First-principles data

| Formula | Space group | System | Theory | Remark | ΔE$_{sub}$ [eV] |
|---|---|---|---|---|---|
| NiCuAl | P3m1, #156 | substitutional Zn on the Ni site, 1/9 substitution | PBE | - | 0.1 |
| Ga$_{3}$AlAs$_{3}$Sb | Pmm2, #25 | substitutional Si on the As site (site 1 of 3), 1/12 substitution | r²SCAN+D4 | doubtful: it includes the strain energy of another functional's geometry | 1.7 |
| MgZnTe$_{2}$ | P3m1, #156 | substitutional N on the Te site (next to 3 Mg and 1 Zn), 1/18 substitution | PET-OMat-S (machine-learned potential) | - | 1.1 |
| Ga$_{4}$PN$_{3}$ | P-43m, #215 | substitutional S on the P site, 1/4 substitution | PBE | doubtful: it includes the strain energy of another functional's geometry | -1.0 |
| Pt4GeSi3 | Pm | Cu substituting for Si (site 3 of 3), 1 in 12 | PBE | - | 0.3 |
| MgCu2 | R-3m | In substituting for Mg, under -1.5% of biaxial strain in the (111) plane, 1 in 8 | SevenNet-0 (machine-learned potential) | - | 0.2 |
| Ba$_{3}$SrS$_{4}$ | Pm-3m, #221 | substitutional La on the Sr site, 1/4 substitution | revPBE | doubtful | 0.9 |
| MgCuP | Pnma, #62 | substitutional Ni on the Cu site, 1/8 substitution | PBE | - | -0.4 |
| NaTlIn2C2 | P-6m2 | Zn substituting for Tl, 1 in 4 | PBEsol | - | 1.0 |
| 2H-MoS2 | P63/mmc | P substituting for S, under +1% of biaxial strain in the (0001) plane, 1 in 16 | PET-OMat-S+D3(BJ) (machine-learned potential) | - | 1.5 |
| Ga$_{3}$Al$_{2}$P$_{3}$As$_{2}$ | Cm, #8 | substitutional Se on the As site (next to 3 Al and 1 Ga), 1/6 substitution | PBE | - | 0.5 |
| GeSi$_{3}$ | R-3, #148 | substitutional As on the Ge site, 1/8 substitution | TPSS | doubtful: it includes the strain energy of another functional's geometry | 0.2 |
| WMoS4 | P-6m2 | Sc substituting for W, 1 in 4 | PBEsol | doubtful: it includes the strain energy of another functional's geometry | 0.6 |
| Cu$_{2}$GaAlS$_{4}$ | I-4, #82 | substitutional Si on the Al site, 1/4 substitution | PET-OMat-S+D3(BJ) (machine-learned potential) | - | 2.1 |
| Al$_{2}$GaBNP$_{3}$ | Amm2, #38 | substitutional Si on the N site, 1/4 substitution | r²SCAN | doubtful: it includes the strain energy of another functional's geometry | 3.4 |
| B2NP | Cm | C substituting for N (site 2 of 3), 1 in 6 | revPBE+D3(BJ) | doubtful: it includes the strain energy of another functional's geometry | 1.2 |
| C15 NbCr2 | Fd-3m | Ta substituting for Nb, 1 in 8 | PET-OMat-S (machine-learned potential) | - | -0.3 |
| LiYCu$_{4}$ | F-43m, #216 | substitutional Cd on the Cu site, 1/16 substitution | MACE-MPA-0 (machine-learned potential) | - | 0.2 |
| chalcopyrite cadmium germanium phosphide | - | substitutional In on the Cd site, 1/8 substitution | SevenNet-l3i5 (machine-learned potential) | - | -0.1 |
| Si$_{2}$CGe | Pmm2, #25 | substitutional N on the C site, 1/8 substitution | vdW-DF-cx | doubtful: it includes the strain energy of another functional's geometry | -0.9 |
| Zn$_{2}$Al$_{5}$ | C2/m, #12 | substitutional Ni on the Zn site, 1/10 substitution | PBE | doubtful | -0.9 |
| BAlN$_{2}$ | P-4m2, #115 | substitutional Ge on the Al site, -1% biaxial strain in the (001) plane (indexed on the ordered cell), 1 in 8 | MACE-MPA-0 (machine-learned potential) | - | 3.0 |
| ZnSiN$_{2}$ (zinc silicon nitride) | R3m, #160 | substitutional O on the N site (next to 1 Si), 1/14 substitution | MACE-MPA-0 (machine-learned potential) | - | -2.7 |
| ZrMoN$_{2}$ | P3m1, #156 | substitutional Pb on the Zr site, 1/9 substitution | optB88-vdW | doubtful: it includes the strain energy of another functional's geometry | 4.9 |
| Pt2Al3 | P-3m1 | Cd substituting for Al (6-fold site), 1 in 18 | PBE | - | 1.6 |
| GeSi2N4 | Imma | O substituting for N (next to 1 Ge and 3 Si), 1 in 16 | r²SCAN | - | -0.4 |
| Ga4Se3S | P3m1 | P substituting for Se (site 2 of 3), 1 in 12 | PBE+D3(BJ) | - | 1.5 |
| Pb$_{2}$SnI$_{6}$ | P3m1, #156 | substitutional Bi on the Pb site (site 2 of 2), 1/8 substitution | PBE+D3(BJ) | - | 1.8 |
| Ti$_{4}$Si$_{3}$Ge | Fmmm, #69 | substitutional Zr on the Ti site (site 2 of 2), 1/16 substitution | PET-MAD-S 1.6 (machine-learned potential) | - | 0.2 |
| TaNbO$_{5}$ | Pmc2$_{1}$, #26 | substitutional Cl on the O site (next to 1 Nb and 2 Ta), 1/20 substitution | SevenNet-0 (machine-learned potential) | - | 2.3 |
| GaAlN$_{2}$ | Cm, #8 | substitutional Zn on the Ga site (site 1 of 3), 1/9 substitution | PBEsol | - | 2.6 |
| SiGe | Imm2, #44 | substitutional Bi on the Ge site, 1/16 substitution | MACE-MPA-0 (machine-learned potential) | - | 0.8 |